First-principles data

hydroxylated (101) face of α-cristobalite SiO2 with 4.9 OH nm⁻² present as single silanols, band of the Si-O stretch of OH bonded to Si (mixed with the motion of the slab's own bonds; 2 modes per cell) at the reacting site after the step O-H* + SiH2I2 → O-SiH2I* + HI, cell covering 1.6 square nanometres / rev-vdW-DF2 (remark: not checked against measurements; the product may have lower forms) / surface-normal component of the infrared intensity per cell 50 km/mol